Ca$_{2}$AuO$_{2}$I (space group #166)
functional: HSE03
calculated minimum vertical band gap: 3.739 eV

C$_{2}$Cl$_{4}$N$_{3}$P (space group #63)
functional: HISS
calculated minimum vertical band gap: 5.380 eV

CaY$_{2}$O$_{4}$ (calcium yttrium oxide) (space group #227)
functional: sX-LDA
calculated minimum vertical band gap: 5.572 eV

Zn$_{4}$O$_{3}$S (space group #121), -0.8% uniaxial strain along [110]
functional: HSE06
calculated minimum vertical band gap: 2.281 eV
hole effective mass m$_{h}$* harmonically averaged over directions: 0.567 m_0
strain energy: 0.423 meV atom⁻¹
uniaxial normal stress (compression negative): -0.986 GPa

C4Cl3CoO4Pb (space group R3)
functional: DD-RSH-CAM
calculated minimum vertical band gap: 5.860 eV

ZnSc$_{2}$SnO$_{6}$ (zinc scandium tin oxide) (space group #146)
functional: DD-RSH-CAM
calculated minimum vertical band gap: 5.915 eV

Ca$_{5}$Te$_{4}$Se (space group #12)
functional: OFR2
calculated minimum vertical band gap: 2.325 eV

TiSn$_{2}$O$_{6}$ (titanium tin oxide) (space group #162)
functional: GW (G0W0 from HSE06)
calculated minimum vertical band gap: 4.658 eV